DFT results

| Formula | Symmetry | Functional | Net magnetic moment [μB per atom] |
|---|---|---|---|
| manganese copper platinum oxide Mn7CuPt2O12 | C2 | r2SCAN | 0.27 |